[RPBE//r²SCAN+rVV10] 4H-SiC(0001), with one H on each top Si atom, after replacing 1.0 H per nm² by F, 0.98 nm² supercell (remark: on the hexagonally stacked one of this polytype's two terraces; r2SCAN+rVV10 missed its lab check on level shifts): ΔE_vac vs. the unmodified surface (referenced to the potential deep in the slab) = 0.18 eV
[r²SCAN+rVV10] pseudomorphic Zn/Au(111) (remark: this method missed its lab check on wetting): incremental formation energy per atom of layer 1 vs. unstrained bulk metal (negative values indicate wetting) = -0.08 eV, ΔEf (ML 2) per atom vs. unstrained bulk metal = -0.03 eV, ΔEf (ML 3) per atom vs. unstrained bulk metal = -0.01 eV, change in surface energy on adding the first monolayer, relative to the bulk metal = -0.17 J m-2, energy released per atom on forming the first monolayer from free gas-phase atoms (positive if exothermic) = 1.76 eV, energy cost per atom of placing the first monolayer in the second layer, with the substrate's top layer above it = -0.28 eV
[transition-state theory on optB88-vdW//r²SCAN+rVV10 (no better than guessing on published processes)] pristine Mo(110) compared with an amorphous Si3N4 surface carrying 4.3 NH2 and 4.3 NH groups per nm², initial uptake of MoCl5 after the inhibitor 1-octanethiol (100 Pa; a full layer wherever it stays), under 10 Pa of precursor (remark: r2SCAN+rVV10 missed its lab check on sticking probabilities; first steps on ideal surfaces, not a film's selectivity; one patch of a glass that a learned potential made; the slab has a lower form; this approach missed its lab check on selectivity; uptake on Mo(110) is rough; uptake on Si3N4 may be too high): log10 of the uptake selectivity for Mo(110) over Si3N4 (ratio of rates) at 250 °C = -26.4, log10 of the uptake selectivity for Mo(110) over Si3N4 (ratio of rates) at 400 °C = -21.5, log10 of the uptake selectivity for Mo(110) over Si3N4 (ratio of rates) at 550 °C = -18.0
[r²SCAN+rVV10] SiH3(NMe2) adsorbed on Ru(0001), with a quarter layer of O in hcp hollows (2×2), coverage 0.99 per nm², reacted: split into SiC2H7N (on Ru) and 2 × H (on Ru), 2 Si-H bonds opened (remark: not checked against measurements; other products may be lower): reactive adsorption energy from the gas (negative if exothermic) = -3.16 eV
[r²SCAN-D4//ωB97X-D3(BJ)] gas-phase dissociative electron attachment e⁻ + Ir(Me-amd)(cod) → Ir(cod)⁻ + Me-amd, Me-amd: N,N'-dimethylacetamidinato, cod: 1,5-cyclooctadiene (remark: not checked against measurements): thermochemical onset at 0 K = 4.12 eV
[LAK on r²SCAN geometries] amorphous Ga-Zn-O with Ga:Zn = 1:2, O atom (bonded to 1 Ga and 2 Zn at 1.83 to 1.97 Å), no defects, quench #1 (remark: such values missed their lab check; a learned potential made the glass): ¹⁷O C_Q = 3.55 MHz
[transition-state theory on r²SCAN+rVV10] clean tungsten (110) surface, HfCl4 adsorbed on a full inhibitor layer of 2,2,6,6-tetramethyl-3,5-heptanedione (enol) (bound by Hthd → C11H19O2* + ½ H2; 1.3 per nm²), 1.48 nm² supercell, gas pressure 10 Pa (remark: not checked against measurements; it binds more strongly between the inhibitors; rates may be too high at low temperature; with estimated vibrations): log10(θ) at adsorption-desorption equilibrium for the intact molecule, 250 °C, reactions ignored = -8.1
[r²SCAN+rVV10] amorphous InGaZnO4 with 6.9 OH groups per square nanometer, reaction O-GaMe2* + H2O → O-GaMe(OH)* + CH4 (co-reactant's ligand exchange; following O-H* + GaMe3 → O-GaMe2* + CH4; the grafted Ga is bonded to two O of the surface), 1.16 nm² supercell (remark: not checked against measurements; one patch of a glass that a learned potential made; other bonds change too): E_rxn (separated products vs. separated reactants) = -0.86 eV, energy change from separated reactants to products still adsorbed on the surface = -1.09 eV, ΔE_des of the gaseous product = 0.23 eV
[CCSD(T)//ωB97X-D3(BJ)] gas-phase dissociative electron attachment e⁻ + SeH(SMe) → SeH + SMe⁻ (remark: not checked against measurements): thermochemical onset at 0 K = 0.50 eV
[HSE06 on r²SCAN geometries] amorphous Ga-Zn oxide (Ga:Zn = 2:1), Ga atom (with a share of the trapped electrons; neighbours O at 1.91, 2.02 and 2.04 Å; nearest metal Zn at 2.63 Å; 1.41 Å from the defect) at an O vacancy holding one H (charge -1; as H on metal; the missing O was bonded to 2 Ga and 1 Zn; nearest metals Ga at 1.4 Å, Zn at 1.5 Å, Ga at 2.1 Å, Zn at 3.1 Å and Ga at 3.3 Å) (remark: such values missed their lab check; a learned potential made the glass; metals trap two of the electrons, and in HSE06 such forms are almost never as stable as charge +1): C_Q(⁷¹Ga) = -33.6 MHz, η (EFG) = 0.45
[r²SCAN+rVV10] Ni_3/α-cristobalite SiO2(101), F coverage 4.9 per nm², energetically best mounded or standing shape (remark: an atom lies within the surface): shortest Ni-Ni distance in the cluster = 2.23 Å, minimum distance to surface F atoms = 1.90 Å, cluster net charge from Bader analysis = 0.57 e, cluster net spin magnetic moment from Hirshfeld analysis = 2.0 Bohr magnetons, E_adh (vs. isolated cluster at its as-adsorbed geometry, positive if bound) = 1.65 eV
[ωB97M-V//ωB97X-D3(BJ)] gaseous Ni(acac)2, name: bis(acetylacetonato)nickel (remark: a ground state's spin is unsure; spin-contaminated): nickel 3d content of the orbital vacated by vertical electron removal = 81 %, oxygen 2p content of the orbital vacated by vertical electron removal = 10 %, carbon 2p content of the orbital vacated by vertical electron removal = 5 %, r.m.s. radius of the orbital that loses an electron on vertical ionisation = 1.2 Å
[DFT-HSE06] oxygen vacancy with incorporated nitrogen near the interface between amorphous Al2O3 and the amorphous InGa3Zn2O8 beneath it, 4.9 Å into the a-InGa3Zn2O8 from interface 1 (remark: one site in one model; this method missed its lab check): isotropic N-14 hyperfine coupling constant of the atom with the largest spin density, charge state +2 = 30.8 MHz
[r²SCAN-D4//ωB97X-D3(BJ)] the gas-phase dissociation Ir(MeCp)2 → Ir(MeCp) + MeCp (remark: not checked against measurements): ΔE_diss(0 K) = 4.44 eV
[DFT-r2SCAN] bcc Mo(110) / 9 atomic planes of O-terminated monoclinic MoO2(010) / hcp Ru(0001) junction, written from the bottom layer up, lattice-matched with 23:6:27 surface cells, strains up to 4%, close-packed rows misoriented by 5° at the lower interface and 24° at the upper (remark: an idealized interface; a layer is distorted or partly rebuilt; a lower structure may exist): net Bader charge per unit area of the lower Mo = 4.6 e/nm², total Bader net charge of the MoO2 divided by cross-sectional area = -6.2 e/nm², net charge per unit area of the top Ru from Bader analysis = 1.6 e/nm²
[r²SCAN+rVV10] otherwise adsorbate-free GaN(10-10) surface, reaction C2H5* + H* → C2H6(g) (recombinative desorption) at two bonded surface atoms (Ga-C2H5 and N-H), 1.32 nm² supercell: Bader charge of reacting Ga (TS) = 1.64 e, Bader charge of reacting N (TS) = -1.62 e, Bader charge of reacting H (TS) = 0.33 e, Bader charge of reacting C (TS) = -0.41 e
[scalar-relativistic r²SCAN] an isolated pair of neutral Si and Ag atoms, lowest electronic state found, spin-unrestricted: net number of unpaired electrons at 0.5 Å = 1, net number of unpaired electrons at 0.6 Å = 1, net number of unpaired electrons at 0.7 Å = 1, net number of unpaired electrons at 0.9 Å = 3, net number of unpaired electrons at 1 Å = 3, net number of unpaired electrons at 1.1 Å = 3
[detailed balance with unit sticking on RPBE//rev-vdW-DF2] cyclo[CH(SiH3)CHCHCHCH] adsorbed on Sc/Si-terminated ScSi(010) (axes c < a < b) (remark: the same calculation in rev-vdW-DF2 missed its lab check on binding energies; the program warned about an electronic state): log₁₀ of the desorption rate coefficient in s⁻¹ at 200 °C = 8.7, log₁₀ of the desorption rate coefficient in s⁻¹ at 300 °C = 10.3, log₁₀ of the desorption rate coefficient in s⁻¹ at 400 °C = 11.5
[PBEsol on r²SCAN+rVV10 geometries] w-Al0.67Sc0.33N(0001) capacitor (Mo(110) electrodes, shorted, V = 0), 8 cation planes thick, ordered alloy with zigzag chains of the rarer cation, bcc Mo strained to fit the film, abrupt single-domain model, with 1 N added for each outermost cation at its top interface, polarized away from the top interface (remark: not checked against measurements; an electrode reconstructed; includes any change in the interface's reconstruction): formation energy with respect to the stoichiometric interface and N2 at 0 K, without corrections = -0.71 eV per N added
[r²SCAN with semicore states] amorphous In-Ga-Zn oxide (In:Ga:Zn = 2:1:1), O atom (bonded to 2 In and 1 Zn at 1.92 to 2.11 Å), defect-free, quenched sample 4 (remark: such values missed their lab check; a learned potential made the glass): ¹⁷O C_Q = 4.04 MHz
[HSE06 on r²SCAN geometries] silicon (space group Fd-3m) with a substitutional arsenic concentration of 1.5×10²¹ atoms/cm³ (3.12 at.%), neutral dopants in a periodic supercell, undoped r2SCAN lattice parameters, without SOC (remark: not checked against measurements): Fermi energy referenced to the CBM (RBA, dopant-free host, same electron density) = 0.358 eV, rigid-band DOS at EF of the host at the same n-type carrier concentration = 7.6e+21 per eV per cm³
[rev-vdW-DF2] subsurface O_i in WSi2(112) (tetragonal, Si termination), 8 O adatoms per cell (9.7 nm⁻²), the most weakly bound one moved to its preferred site between 2.15 and 4.3 Å deep while the rest remain adsorbed (remark: the layer reconstructs the surface, and other reconstructions may be lower): O z-coordinate relative to the top atoms of the clean slab (positive towards vacuum) = -4.07 Å, d_min(O–Si) = 1.71 Å, d_min(O–W) = 2.03 Å, minimum separation between this O and the remaining O adatoms = 4.83 Å, partial charge on O from Bader analysis = -1.63 e
[B2GP-PLYP-D3(BJ)//ωB97X-D3(BJ)] the gas-phase dissociative ionization e⁻ + Ga(GeH3)Cl2 → Ga(GeH3)Cl⁺ (rearranged) + Cl + 2 e⁻ (remark: not checked against measurements): thermochemical onset at 0 K = 10.53 eV
[one-shot HSE06 on r²SCAN+rVV10 orbitals and geometries] free-standing brookite TiO2(210) slab with 3 cation layers, pristine surface, indexed using lattice parameters 9.2, 5.4 and 5.1 Å (remark: not checked against measurements; one-shot gaps come out too wide in this compound; the k-mesh can miss a band edge): χ (mean of both faces) = 3.86 eV, computed band gap Eg (counting any surface states) = 4.5 eV
[r²SCAN on r²SCAN+rVV10 geometries] clean Si-Co-Si trilayer-terminated CoSi2(111), surface Si atom (bonded to 3 Co and 2 Si, and to O of the adsorbate; level with the adsorbate-free surface's top heavy atom) beside intact adsorbed N2O, θ = 0.91 nm⁻² (remark: at best metastable, as a reacted form is lower): Si Bader charge (ground state) = 1.14 e, net Bader charge of the core-ionized silicon atom, core-hole charge included = 0.32 e
[HSE06//r²SCAN+rVV10] Si0.5Ge0.5(100)-(2×1), with one H on each dimer atom, after adsorbing 0.8 HF per nm², reaction HF(g) → HF(surface, split or whole), 1.23 nm² cell (remark: r2SCAN+rVV10 missed its lab check on metals; a rebuilt layer, which a real surface needn't reach; one random arrangement of the alloy): mean differential reaction energy over the range from zero to this coverage = -0.90 eV
[DFT-PBEsol] h-BN-like Al0.75Sc0.25N with 8.33% La substitution on the cation sublattice, layers constrained to be planar, film constrained in plane to the (0001) net of the wurtzite phase, equibiaxial strain +2%, alloy modeled by one Al32Sc12La4N48 SQS (remark: not checked against measurements): energy relative to the wurtzite film = 183.1 meV per formula unit
[HSE06 on r²SCAN geometries] non-crystalline In–Ga–Zn oxide with [In]:[Ga]:[Zn] = 1:1:4, O atom (bonded to 1 In and 3 Zn; 3.50 Å from the defect) at an O vacancy holding two H (charge +2; as one H on metal and a hydroxyl; the missing O was bonded to 2 Ga and 1 Zn; nearest metals Ga at 1.8 Å, Zn at 1.9 Å, Ga at 2.0 Å, Ga at 3.2 Å and Ga at 3.4 Å) (remark: such values missed their lab check; a learned potential made the glass): ¹⁷O C_Q = 3.68 MHz
[r²SCAN+rVV10//rev-vdW-DF2] reaction Rh(acac)(cod)* → Rh(CH3C(O)CHC(CH2)O)(cod)* + H* on Rh(111) precovered with 10.2 Si per nm², 1.57 nm² cell, acac: acetylacetonate, cod: 1,5-cyclooctadiene (remark: the same calculation in rev-vdW-DF2 missed its lab check on clean surfaces' barriers; a bond is so stretched that an adsorbate may be little more than its pieces; an adsorbed state may be short-lived; the barrier may be far too high, as the path may not begin at the reactant's lowest pose; only an estimate, as no saddle converged; the slab's lower magnetic state isn't used): activation energy from the adsorbed reactant = 1.25 eV
[r²SCAN + Boltzmann transport with a constant relaxation time] Ti3Pt5 (space group Ibam), r2SCAN structure, axes a < c < b (remark: this method missed its lab check on Hall coefficients for a constant mean free path): initial slope dρ_H/dB of the ordinary Hall resistivity for B ∥ a at 295 K (negative if electron-like) = 2.06 ×10⁻¹⁰ m³/C, low-field ordinary Hall constant at 295 K for a field applied along the b direction (positive if hole-like) = 2.43 ×10⁻¹⁰ m³/C, ordinary Hall coefficient R0 in the low-field limit (T = 295 K, H ∥ c, negative for electrons) = 4.61 ×10⁻¹⁰ m³/C, orientationally averaged weak-field ordinary Hall coefficient at 295 K = 3.03 ×10⁻¹⁰ m³/C
[r²SCAN ΔSCF on r²SCAN+rVV10 geometries] (110) surface of molybdenum with a 2×1 superstructure of oxygen in threefold hollows at half-monolayer coverage, I atom (bonded to C, and to 2 Mo of the surface) of intact adsorbed EtI, θ = 0.89 nm⁻² (remark: not checked against measurements): core-level I 3d5/2 binding-energy shift (relative to I bonded to C in gaseous EtI, after adding the adsorbate-free surface's work function) = -0.69 eV, initial-state part of the I 3d5/2 shift (relative to I bonded to C in gaseous EtI, after adding the adsorbate-free surface's work function) = 2.20 eV, final-state (screening) part of the I 3d5/2 shift (relative to I bonded to C in gaseous EtI, after adding the adsorbate-free surface's work function) = -2.89 eV
[ωB97X-D3(BJ)] reactant complex of the gas-phase abstraction MoHCp(CO)3 + H → MoCp(CO)3 + H2, multiplicity: doublet: entropy minus the summed entropies of the isolated reactants, all at 1 bar and 298 K = -59.8 J/(mol K), q_Hirshfeld (first reactant fragment) = -0.02 e, excess of spin-up over spin-down electrons on the first reactant's atoms = 0.03